compound, case, theory, remark, result
"InGaZnO4 (amorphous, bare surface)", "O atom (bonded to H and C, and to Zn of the surface; donating an H bond to O) of intact adsorbed EtOH, coverage 0.86 per nm²", PBEsol ΔSCF on r2SCAN+rVV10 geometries, "its lab check passed, but had no case like this; one small patch, and a learned potential made the glass", "O 1s BE (vs. E_vac of the adsorbate-free surface, one-point calibration to experiment) 538.87 eV; oxygen 1s core-electron binding energy shift (ΔCEBE) from the same level in the substrate 2.78 eV"
TiN(001)/monoclinic HfO2(010)/TiN(001) capacitor with excess oxygen (7.5 atoms/nm²), O atom (bonded to 2 Ti at 1.87 to 1.98 Å and 1 Hf at 2.03 Å; 1.6 Å into the monoclinic HfO2(010) from the electrode's outer plane) in a stack, PBEsol ΔSCF on r2SCAN geometries, atoms' shifts narrowly missed their lab check; one small model of the interface; the oxide's binding energies are probably too high, BE(O 1s) from the Fermi level after calibration against a single measured line 529.95 eV
bare MgO(100), "surface O atom (bonded to 5 Mg, and to In of the adsorbate; 0.2 Å above the adsorbate-free surface's top heavy atom) beside intact adsorbed InMe3, coverage 0.71 per nm²", PBEsol ΔSCF on r2SCAN+rVV10 geometries, "its lab check passed, but had no case like this", "O 1s BE (vs. E_vac of the adsorbate-free surface, one-point calibration to experiment) 534.33 eV; oxygen 1s core-electron binding energy shift (ΔCEBE) from the same level in the substrate 0.29 eV"
a-SiO2 with OH coverage of 4.1 nm⁻², "surface O atom (bonded to H and Si, and to Si of the adsorbate; donating an H bond to O; 0.1 Å below the adsorbate-free surface's top heavy atom) beside intact adsorbed SiF2, coverage 0.69 per nm²", HSE06 ΔSCF on r2SCAN+rVV10 geometries, "its lab check passed, but had no case like this; one small patch, and a learned potential made the glass; the surface is metastable, as it has a lower form; at best metastable, as a reacted form is lower", "O 1s BE (vs. E_vac of the adsorbate-free surface, one-point calibration to experiment) 538.85 eV; oxygen 1s core-electron binding energy shift (ΔCEBE) from the same level in the substrate 0.68 eV"
orthorhombic Hf0.5Zr0.5O2 sandwiched between W(001) electrodes, O atom (bonded to 1 Hf at 1.94 Å and 1 Zr at 2.11 Å with an angle of 152°; 4.1 Å into the orthorhombic Hf0.5Zr0.5O2 from the electrode's outer plane that the polarization points away from) in a stack, PBEsol ΔSCF on r2SCAN geometries, atoms' shifts narrowly missed their lab check; one small model of the interface; the oxide's binding energies are probably too high, BE(O 1s) from the Fermi level after calibration against a single measured line 529.99 eV
hydroxyl-terminated α-Al2O3(0001) at a bridging OH coverage of 15.3 nm⁻², "surface O atom (bonded to 2 Al, and to Si of the adsorbate; accepting an H bond from O; 0.1 Å above the adsorbate-free surface's top heavy atom) beside the adsorbed product of the step O-H* + SiH2Cl2 → O-SiH2Cl* + HCl, coverage 0.73 per nm²", HSE06 ΔSCF on r2SCAN+rVV10 geometries, "its lab check passed, but had no case like this; the product may have lower forms", "O 1s BE (vs. E_vac of the adsorbate-free surface, one-point calibration to experiment) 535.41 eV; oxygen 1s core-electron binding energy shift (ΔCEBE) from the same level in the substrate 1.26 eV"
"dimerized Si(100) (2×1) fully covered by OH/H pairs, one per dimer, with the OH groups in line along one side of the row", "surface O atom (bonded to Si, and to Mo of the adsorbate; level with the adsorbate-free surface's top heavy atom) beside the adsorbed product of the step O-H* + MoO2Cl2 → O-MoO2Cl* + HCl, coverage 0.85 per nm²", HSE06 ΔSCF on r2SCAN+rVV10 geometries, "its lab check passed, but had no case like this; the product may have lower forms", "O 1s BE (vs. E_vac of the adsorbate-free surface, one-point calibration to experiment) 536.14 eV"
bare Co(0001) surface, "O atom (in Cl3MoO; bonded to Mo, and to 3 Co of the surface) of the adsorbed product of the step MoOCl4 → MoOCl3* + Cl*, coverage 1.19 per nm²", RPBE ΔSCF on r2SCAN+rVV10 geometries, "its lab check passed, but had no case like this; the product may have lower forms", O 1s core-electron binding energy (CEBE) from EF on a scale anchored to one measured line 530.36 eV
a-HfO2 with OH coverage of 6.7 nm⁻², "surface O atom (bonded to H and Hf, and to Al of the adsorbate; donating an H bond to O; 0.1 Å below the adsorbate-free surface's top heavy atom) beside intact adsorbed AlMe3, coverage 0.84 per nm²", HSE06 ΔSCF on r2SCAN+rVV10 geometries, "its lab check passed, but had no case like this; one small patch, and a learned potential made the glass; a bond of the surface opens", "O 1s BE (vs. E_vac of the adsorbate-free surface, one-point calibration to experiment) 535.88 eV; oxygen 1s core-electron binding energy shift (ΔCEBE) from the same level in the substrate 1.53 eV"
fluorinated rutile-type TiO2(110) with 5.2 F/nm² in on-top sites and 5.2 F/nm² in bridge sites, surface O atom (bonded to 3 Ti; 3.1 Å below the surface's top heavy atom; one of 6 alike), r2SCAN ΔSCF on r2SCAN+rVV10 geometries, "its lab check passed, but had no case like this; one of several forms of this termination; the surface is metastable, as it has a lower form", binding energy Eb of the oxygen 1s level with respect to the vacuum level on a scale anchored to one measured peak 537.84 eV; oxygen 1s core-electron binding energy shift (ΔCEBE) from the same level in the substrate 0.76 eV; initial-state contribution to the O 1s core-level shift relative to the substrate peak 0.56 eV; final-state component of the O 1s CLS (referenced to the substrate line) 0.20 eV
bare Pt(111) surface, "O atom (in CO; bonded to C) of the adsorbed product of the step Mo(CO)6 → Mo(CO)5* + CO*, coverage 0.94 per nm²", RPBE ΔSCF on r2SCAN+rVV10 geometries, "its lab check passed, but had no case like this; the program warned about the relaxation's electronic state; the product may have lower forms", O 1s core-electron binding energy (CEBE) from EF on a scale anchored to one measured line 530.36 eV
Mo(110)/amorphous Al2O3/Mo(110) with an excess of 6.2 O atoms nm⁻², O atom (bonded to 3 Al at 1.73 to 1.95 Å; 3.4 Å into the amorphous Al2O3 from the electrode's outer plane) in a stack, r2SCAN ΔSCF, "atoms' shifts narrowly missed their lab check; one small model of the interface; the stack has a lower, rebuilt form; the oxide's binding energies are probably too high", BE(O 1s) from the Fermi level after calibration against a single measured line 531.49 eV
"fluorinated wurtzite ZnO(10-10), with 11.9 F per nm²", "O atom (in ClMoO2; bonded to Mo, and to Zn of the surface) of reacted MoO2Cl2 (split into ClMoO2 (on F, O and Zn) and Cl (on Zn)), coverage 0.75 per nm²", PBEsol ΔSCF on r2SCAN+rVV10 geometries, "its lab check passed, but had no case like this; the surface is metastable, as it has a lower form; other products may be lower; less sure, as electrons probably drifted into a level that the hole pulls down", "O 1s BE (vs. E_vac of the adsorbate-free surface, one-point calibration to experiment) 537.76 eV; oxygen 1s core-electron binding energy shift (ΔCEBE) from the same level in the substrate 0.57 eV"
pristine TiN(100), "O atom (in ClMoO2; bonded to Mo, and to Ti of the surface; one of 2 alike) of the adsorbed product of the step MoO2Cl2 → MoO2Cl* + Cl*, coverage 0.86 per nm²", r2SCAN ΔSCF on r2SCAN+rVV10 geometries, "its lab check passed, but had no case like this; the product may have lower forms", O 1s core-electron binding energy (CEBE) from EF on a scale anchored to one measured line 530.02 eV
"bare NiSi(010), in the setting Pnma, whose b is the shortest axis", "O atom (bonded to C, and to Si of the surface; accepting an H bond from O) of intact adsorbed hexafluoroacetylacetone (enol), coverage 0.89 per nm²", RPBE ΔSCF on r2SCAN+rVV10 geometries, "its lab check passed, but had no case like this; the thin slab distorts; the surface is metastable, as it has a lower form", O 1s core-electron binding energy (CEBE) from EF on a scale anchored to one measured line 532.27 eV
bare Ru(0001) surface, "O atom (in C9H10O3Ru; bonded to C, and to Ru of the surface) of reacted tricarbonyl(2,3-dimethylbutadiene)ruthenium (split into C8H10O2Ru (on Ru) and CO (on Ru)), coverage 0.99 per nm²", PBEsol ΔSCF on r2SCAN+rVV10 geometries, "its lab check passed, but had no case like this; other products may be lower", O 1s core-electron binding energy (CEBE) from EF on a scale anchored to one measured line 530.76 eV
bare W(110) surface, "O atom (in CO; bonded to C, and to 2 W of the surface) of the adsorbed product of the step W(CO)6 → W(CO)5* + CO*, coverage 0.88 per nm²", RPBE ΔSCF on r2SCAN+rVV10 geometries, "its lab check passed, but had no case like this; the product may have lower forms", O 1s core-electron binding energy (CEBE) from EF on a scale anchored to one measured line 531.86 eV
Ir(111)-(2×2) with 0.25 ML of O in fcc sites, "O atom (bonded to C, and to Ir of the surface) of intact adsorbed CF3COOH, coverage 0.98 per nm²", PBEsol ΔSCF on r2SCAN+rVV10 geometries, "its lab check passed, but had no case like this; at best metastable, as a reacted form is lower; a bond of the surface opens", O 1s core-electron binding energy (CEBE) from EF on a scale anchored to one measured line 530.54 eV
hydroxylated (111) surface of bixbyite-type In2O3 with a bridging OH coverage of 3.4 nm⁻², "surface O atom (bonded to In, and to Mo of the adsorbate; 0.8 Å above the adsorbate-free surface's top heavy atom) beside the adsorbed product of the step O-H* + MoO2Cl2 → O-MoO2Cl* + HCl, coverage 0.56 per nm²", PBEsol ΔSCF on r2SCAN+rVV10 geometries, "its lab check passed, but had no case like this; the product may have lower forms; less sure, as electrons probably drifted into a level that the hole pulls down", "O 1s BE (vs. E_vac of the adsorbate-free surface, one-point calibration to experiment) 535.98 eV; oxygen 1s core-electron binding energy shift (ΔCEBE) from the same level in the substrate 1.92 eV"
hydroxylated β-Ga2O3(010) surface with 5.8 terminal and 5.8 bridging OH groups per nm², "surface O atom (bonded to 2 Ga, and to Ga of the adsorbate; 1.7 Å below the adsorbate-free surface's top heavy atom) beside the adsorbed product of the step O-H* + GaMe3 → O-GaMe2* + CH4, coverage 0.73 per nm²", PBEsol ΔSCF on r2SCAN+rVV10 geometries, "its lab check passed, but had no case like this; the product may have lower forms", "O 1s BE (vs. E_vac of the adsorbate-free surface, one-point calibration to experiment) 536.00 eV; oxygen 1s core-electron binding energy shift (ΔCEBE) from the same level in the substrate 0.23 eV"
bare Rh(111) surface, "O atom (in CO; bonded to C) of reacted Co(CO)3(NO) (split into C2CoNO3 (on Rh) and CO (on Rh)), coverage 1.01 per nm²", RPBE ΔSCF on r2SCAN+rVV10 geometries, "its lab check passed, but had no case like this; other products may be lower", O 1s core-electron binding energy (CEBE) from EF on a scale anchored to one measured line 530.35 eV
amorphous HfO2 and amorphous SiO2 between TiN(001) electrodes with 1.7 more O per nm², O atom (bonded to 2 Si at 1.59 to 1.64 Å with an angle of 143°; 3.4 Å into the amorphous SiO2 from the electrode's outer plane) in a stack, r2SCAN ΔSCF, atoms' shifts narrowly missed their lab check; one small model of the interface; the oxide's binding energies are probably too high, BE(O 1s) from the Fermi level after calibration against a single measured line 532.52 eV
pristine NiAl(110), "O atom (bonded to H and C, and to Al of the surface) of intact adsorbed CF3COOH, coverage 1.08 per nm²", r2SCAN ΔSCF on r2SCAN+rVV10 geometries, "its lab check passed, but had no case like this", O 1s core-electron binding energy (CEBE) from EF on a scale anchored to one measured line 532.94 eV
amorphous Si3N4 with areal densities of 4.3 × 10¹⁴ NH2/cm² and 4.3 × 10¹⁴ NH/cm², "O atom (bonded to N and Si of the surface) of adsorbed atomic O, coverage 0.86 per nm²", HSE06 ΔSCF on r2SCAN+rVV10 geometries, "its lab check passed, but had no case like this; one small patch, and a learned potential made the glass; the surface is metastable, as it has a lower form; a bond of the surface opens; less sure, as electrons probably drifted into a level that the hole pulls down", "O 1s BE (vs. E_vac of the adsorbate-free surface, one-point calibration to experiment) 535.89 eV"